Computed values

r2SCAN shifted to the HSE06 gap gives tetragonal Cu<sub>3</sub>O<sub>6</sub>Sr<sub>2</sub>Y (space group P4/mmm) a direct absorption edge (α = 1 μm⁻¹) of 3.35 eV, a calculated excess of the optical onset over the energy gap of 0.67 eV, a direct absorption edge (α = 10 μm⁻¹) of 3.72 eV, an α<sub>direct</sub> at λ = 589 nm of 0.00 per μm and an ideal solar cell efficiency for a 0.5 μm thick absorber with direct absorption only of 1.5 %.